Crystal	Symmetry	Method	Remark	Energy of mixing from MnFe5 and PtFe5 in the Cm structure [meV/atom]
Fe₁₀PtMn	#1	r2SCAN meta-GGA	doubtful: it includes the strain energy of another functional's geometry	138.0